Simulation summary

amorphous indium gallium zinc oxide with an atomic ratio of In:Ga:Zn = 1:3:6, O atom (bonded to 1 In, 1 Ga and 1 Zn; 3.22 Å from the defect) at an O vacancy (charge 0; the missing O was bonded to 1 Ga and 2 Zn; nearest metals Zn at 1.3 Å, Ga at 1.6 Å, Ga at 2.8 Å, Zn at 2.9 Å and Zn at 3.4 Å) by HSE06 on r2SCAN geometries (remark: such values missed their lab check; a learned potential made the glass) -> quadrupole coupling C_Q of ¹⁷O 4.80 MHz
H-passivated Ge(111) slab, one H per top Ge atom, with 3.2 HCl per square nanometre adsorbed on it, 1.25 nm² cell by r2SCAN+rVV10 (remark: a rebuilt layer, which a real surface needn't reach) -> mean Bader charge (added H bonded to 1 Ge) -0.29 e, mean H-Ge bond length (added H bonded to 1 Ge) 1.529 Å
a-In-Zn-O (cation ratio In:Zn = 2:1), Zn atom (bonded to 5 O; 2.83 Å from the defect) at interstitial H (charge +1; as a hydroxyl; nearest metals Zn at 2.4 Å, In at 2.5 Å, In at 2.6 Å, In at 2.7 Å and Zn at 2.8 Å) by DFT (r2SCAN) (remark: such values missed their lab check; a learned potential made the glass) -> quadrupole coupling C_Q of ⁶⁷Zn -11.6 MHz, field-gradient asymmetry η 0.46
elementary step HfF2* + H* → HfF* + HF* on HfSi(210) with Si termination (b < c < a setting) by rev-vdW-DF2 (remark: this method puts whole depositions too far uphill) -> reaction energy (each species adsorbed separately) 2.32 eV
reduced-density amorphous InGaZnO4 (ρ = 5.24 g cm⁻³), O atom (neighbours Ga at 1.81 Å (which has 4 O), In at 2.06 Å (5 O), In at 2.11 Å (6 O); 2.13 Å from the defect) at an O vacancy (charge +2; the missing O was bonded to 1 In, 1 Ga and 1 Zn; nearest metals Ga at 2.4 Å, In at 2.5 Å, Zn at 2.6 Å, Ga at 2.8 Å and Zn at 3.3 Å) by DFT (r2SCAN) (remark: not checked against measurements; a learned potential made the glass; without the cell's charged background, about 0.2 eV higher per unit of positive charge; with the core hole its sign may differ) -> initial-state O 1s binding-energy shift (relative to its element's mean in the defect-free film) 0.57 eV, initial-state O 1s binding-energy shift (relative to the same atom without the defect) 0.47 eV
cubic InAs (F-43m, #216), Si substitutional on In, charge +1 by r2SCAN + T-matrix (remark: not checked against measurements; the defect's scattering is probably a little low; a charged defect's resonance can depend on the cell's size; the host's gap nearly or wholly closes in this functional) -> lowest resonant phonon-scattering frequency (sharp or broad, from the scattering phase shifts) 2.5 THz
decomposition of SiH3CH3* to SiH2CH3* + H* on Ru/Si-terminated RuSi(110) in the CsCl structure type, preloaded with 7.2 Cl/nm², 0.97 nm² cell by harmonic transition-state theory on RPBE//rev-vdW-DF2 (remark: the surface itself rearranges; the layer rearranges into a higher form than its reference, and a lower one may exist) -> log10 of the backward rate constant in s⁻¹ (300 °C, per site at unit coverages) 10.1, log10 of the reaction probability per collision from the gas (300 °C, if the layer doesn't block it) -10.5
Ni2Al3 (P-3m1, #164), In substitutional on Ni by PBEsol on r2SCAN geometries (remark: not checked against measurements) -> solution energy (against bulk In and bulk Ni) 2.84 eV
a-In-Zn-O (cation ratio In:Zn = 5:1), O atom (bonded to 3 In; 3.71 Å from the defect) at an O vacancy holding one H (charge -1; as H on metal; the missing O was bonded to 3 In; nearest metals In at 1.7 Å, In at 1.9 Å, In at 2.3 Å, Zn at 3.0 Å and In at 3.8 Å) by LAK on r2SCAN geometries (remark: such values missed their lab check; a learned potential made the glass; it may ionize in a larger cell; metals trap two of the electrons, and in HSE06 such forms are almost never as stable as charge +1) -> quadrupole coupling C_Q of ¹⁷O 4.73 MHz
Cu substituting for Al at the Σ7 (321)[-111] symmetric tilt grain boundary in CsCl-type RuAl, substituting for Al 2.2 Å from the boundary plane, one solute atom per 1.00 nm² by DFT (r2SCAN) (remark: not checked against measurements) -> segregation energy from a substitutional site in bulk RuAl (negative if bound) -0.31 eV
interstitial hydrogen in amorphous indium magnesium oxide (In:Mg = 5:1), 145-atom sample no. 1 by HISS (remark: a learned potential made the glass; the activation energy is too high, to judge by measurements on In-Ga-Zn oxides) -> long-range migration barrier from the deepest site (charge +1) 1.41 eV
bare bixbyite Sc2O3(111), ligand transfer O* + SO2Cl2 → O-SO2Cl* + Cl*, which hands Cl to a top Sc atom (originally bonded to 5 O), 1.67 nm² cell by transition-state theory on HSE06-D3(BJ)//r2SCAN+rVV10 (remark: not checked against measurements; the ligand ends on another atom) -> log10 of the rate of crossing the barrier in s⁻¹ (from the gas at 1 Torr, per free site, 250 °C) 4.2, log10 of the rate of crossing the barrier in s⁻¹ (from the gas at 1 Torr, per free site, 350 °C) 3.6, log10 of the rate constant of crossing the barrier in s⁻¹ (from the adsorbed state, 150 °C) 5.6, log10 of the rate constant of crossing the barrier in s⁻¹ (from the adsorbed state, 250 °C) 6.8, log10 of the rate constant of crossing the barrier in s⁻¹ (from the adsorbed state, 350 °C) 7.7
the aqueous cleavage of the Hf-O bond of Hf(OH)3-OHf(OH)3 (a cluster model of HfO2) by H3PO4, 4 further explicit waters, etchant at 1 mol/L, a path on which the metal first binds the new group by ωB97M-V/C-PCM//B3LYP-D4 (remark: this method missed its lab check; includes the metal's uptake of water; the metal may hold too few waters; forms with a further bridge, which can be much lower, were left out) -> Gibbs energy of the reactant complex relative to the separated reactants (25 °C) -191.9 kJ/mol, Gibbs energy of the first transition state relative to the separated reactants (Hf-O forms, 25 °C) -137.4 kJ/mol, Gibbs energy of the first intermediate relative to the separated reactants (with the bond whole and a new group other than water on the metal, 25 °C) -199.7 kJ/mol, Gibbs energy of the second intermediate relative to the separated reactants (with the bond whole and a new group other than water on the metal, 25 °C) -140.1 kJ/mol, Gibbs energy of the third transition state relative to the separated reactants (Hf-O breaks, 25 °C) -141.0 kJ/mol, Gibbs energy of the product complex relative to the separated reactants (25 °C) -181.9 kJ/mol
BaF2 bulk phase (Fm-3m), etch reaction BaF2(s) + 2 CO(g) → BaF2(CO)2(g) by HSE06-D3(BJ)//r2SCAN+rVV10 (remark: only r2SCAN+rVV10 has a lab check's verdict) -> overall reaction energy per atom removed 3.59 eV
zircon-type ZrSiO4, In substitutional on Si by r2SCAN with HSE06 band edges (remark: the carriers may be the host's own; a charge may not be stable; the host's gap may be too narrow; this method missed its lab check) -> transition level above valence band (-1/-3) 5.79 eV, transition level below conduction band (-1/-3) 0.65 eV
a-In-Ga-O (cation ratio In:Ga = 2:1), O atom (bonded to 2 In and 1 Ga; 2.57 Å from the defect) at an O vacancy holding one H (charge +1; as H on metal; the missing O was bonded to 4 In; nearest metals In at 2.1 Å, In at 2.1 Å, In at 2.4 Å, In at 2.5 Å and Ga at 3.4 Å) by HSE06 on r2SCAN geometries (remark: such values missed their lab check; a learned potential made the glass) -> quadrupole coupling C_Q of ¹⁷O 4.16 MHz